Calculated properties

| crystal | system | theory | remark | average cation Bader charge in cation layer 1 (counted from the surface with the higher vacuum level) [e] | average cation Bader charge in cation layer 2 (counted from the surface with the higher vacuum level) [e] | average cation Bader charge in cation layer 3 (counted from the surface with the higher vacuum level) [e] | average cation Bader charge in cation layer 4 (counted from the surface with the higher vacuum level) [e] | average cation Bader charge in cation layer 5 (counted from the surface with the higher vacuum level) [e] |
|---|---|---|---|---|---|---|---|---|
| vacuum-separated Hf0.5Zr0.5O2 (101) slab containing 5 cation planes and constructed from the tetragonal structure (space group P42/nmc) | alternating Hf/Zr planes, NH replacing O at a coverage of 2 per 45 Å² per side, indexed to a 3.6 × 3.6 × 5.2 Å cell | r2SCAN+rVV10 | not checked against measurements; sensitive to the arrangement of H | 2.63 | 2.69 | 2.69 | 2.69 | 2.62 |